Calculated properties

sinoite (Si<sub>2</sub>N<sub>2</sub>O), F<sub>O</sub>–P<sub>Si</sub> complex, charge +1, spin 1/2, about C1 symmetry, nucleus: N with 1 P at 1.64 Å and 2 Si at 1.76 to 1.78 Å, 1.64 Å from the atom with the most spin by HSE06 => nitrogen-14 hyperfine interaction tensor eigenvalue closest to zero 6.93 MHz, ¹⁴N principal hyperfine coupling constant (middle by magnitude) 7.24 MHz, A(¹⁴N) principal value (largest in magnitude) 30.3 MHz, part of the ¹⁴N hyperfine constant a<sub>iso</sub> due to core-electron spin polarization -7.46 MHz
amorphous SiO<sub>2</sub> with 4.1 OH/nm², band of the symmetric C-H stretch of CH2 bonded to two C (mixed with the symmetric C-H stretch of CH3 bonded to C; one mode per cell) at the reacting site after the step O-H* + O-Si(nPr)Cl2* → (O)2Si(nPr)Cl* + HCl (earlier: Si(nPr)Cl3 binds at O-H and loses Cl as HCl), cell area 1.5 nm² by r2SCAN+rVV10 (remark: such values missed their lab check in r2SCAN+rVV10; one small patch, and a learned potential made the glass; the product may have lower forms) => harmonic vibrational frequency 3022 cm⁻¹, band position with Morse anharmonic correction 2894 cm⁻¹, harmonic wavenumber ν̃ of the deuterated analogue (D instead of H) 2197 cm⁻¹
a 4-atom Ti cluster on bare monoclinic HfO2(-111), unreacted with the surface by rev-vdW-DF2 (remark: the same calculation in r2SCAN+rVV10 missed its lab check) => energy change on going from the flat-lying to the heaped or upright form 0.42 eV
IrSi [Pnma], Cl diffusing interstitially, along [100], the slowest diffusion direction by PBEsol + harmonic transition-state theory on rescaled r2SCAN geometries and vibrations (remark: not checked against measurements; the small cell strains the interstitial, raising its energy; the small cell strains the saddle, raising its energy; most of the impurity would be trapped at vacancies, so a measured diffusivity would be lower) => log₁₀ D (D in m²/s) at 100 °C -24.8, log₁₀ D (D in m²/s) at 400 °C -16.8, log₁₀ D (D in m²/s) at 800 °C -13.0, effective activation energy of diffusivity, −k<sub>B</sub> d(ln D)/d(1/T), at 400 °C 1.34 eV, log₁₀ of the diffusivity prefactor in m²/s at 400 °C -6.7
[Co(C<sub>2</sub>H<sub>8</sub>N<sub>2</sub>)<sub>2</sub>(H<sub>2</sub>O)<sub>2</sub>]³⁺ in aqueous solution, octahedral, singlet, ligand bound by 4 amine N; ligand, in any protonation state: ethylenediamine by ωB97M-V/SMD//B3LYP-D4 with 12 explicit outer waters => net IAO charge on the outer-sphere waters 0.49 e
Ga+Gd co-substituted rocksalt AlN (cation-site fractions: 16.7% Ga, 16.7% Gd), fully relaxed, single Al<sub>32</sub>Ga<sub>8</sub>Gd<sub>8</sub>N<sub>48</sub> SQS by r2SCAN+rVV10 (remark: not checked against measurements) => a-axis length 4.285 Å
Cl transfer to the surface (WCl<sub>5</sub>* → WCl<sub>4</sub>* + Cl*) on the Si-terminated (112) slab of tetragonal WSi<sub>2</sub> with a preadsorbed I layer of 5.6 atoms nm⁻², surface cell area 1.24 nm² by optB88-vdW//rev-vdW-DF2 (remark: the same calculation in rev-vdW-DF2 missed its lab check on clean surfaces' barriers; the layer has a lower arrangement that the search missed; the surface itself rearranges; the layer rearranges into a higher form than its reference, and a lower one may exist; may include a further rebuilding of the surface; it binds differently on the clean surface) => ΔE<sub>TS</sub> relative to the clean surface (gas-phase reference for both) 2.38 eV
ZrN [Fm-3m], randomly placed Ti atoms on Zr sites, 12.0 per 100 lattice sites, or 24% of the Zr sites by PBEsol => density of states at the Fermi level 0.36 states/(eV atom)